Simulation summary

r2SCAN+rVV10 run on hydroxylated m-HfO2(-111) (2.3 terminal OH nm⁻², 2.3 bridging OH nm⁻²), reaction O-H* + NbF5 → O-NbF4* + HF (first ligand exchange), simulation cell of area 1.31 nm² (remark: charges from the smooth valence density) finished: Bader charge of the reacting H atom at the transition state = 0.72 e, Bader charge of the reacting Nb atom at the transition state = 2.99 e, Bader charge of the reacting F atom at the transition state = -0.74 e